Simulation summary

formula, case, theory, remark, ⟨d_bond⟩ in cation layer 1 from the surface (both faces averaged) [angstrom], ⟨d_bond⟩ in cation layer 2 from the surface (both faces averaged) [angstrom], ⟨d_bond⟩ in cation layer 3 from the surface (both faces averaged) [angstrom], ⟨d_bond⟩ in cation layer 4 from the surface (both faces averaged) [angstrom]
"m-HfO2 (110) slab in vacuum (P21/c, 8 cation layers)", HF coverage of 3 per 38 Å² on each side, r²SCAN+rVV10, not checked against measurements, 2.096, 2.118, 2.127, 2.126